First-principles data

According to LAK ΔSCF on r2SCAN geometries, a Zn atom (neighbours O at 1.92, 1.94 and 2.01 Å; H at 1.70 Å; nearest metal Zn at 2.70 Å; 1.7 Å from the defect) at an O vacancy holding one H (charge +1; as H on metal; the missing O was bonded to 2 In and 2 Zn; nearest metals Zn at 1.9 Å, Zn at 2.2 Å, In at 2.4 Å, In at 2.4 Å and Zn at 3.1 Å) in amorphous oxide of In and Zn in the atomic ratio 1:3 (remark: not checked against measurements; a learned potential made the glass; without the cell's charged background, about 0.2 eV higher per unit of positive charge) has a core-level Zn 2p binding-energy shift (relative to its element's mean in the defect-free film) of 0.53 eV. According to LAK ΔSCF on r2SCAN geometries, a Zn atom (neighbours O at 1.87, 1.92, 1.99 and 2.43 Å; nearest metal Zn at 2.60 Å; 2.4 Å from the defect) at interstitial H (charge +1; as a hydroxyl; nearest metals Zn at 2.4 Å, Zn at 2.4 Å, Zn at 2.5 Å, In at 2.7 Å and Zn at 2.7 Å) in amorphous oxide of In and Zn in the atomic ratio 1:5 (remark: not checked against measurements; a learned potential made the glass; without the cell's charged background, about 0.2 eV higher per unit of positive charge) has a core-level Zn 2p binding-energy shift (relative to its element's mean in the defect-free film) of 0.37 eV.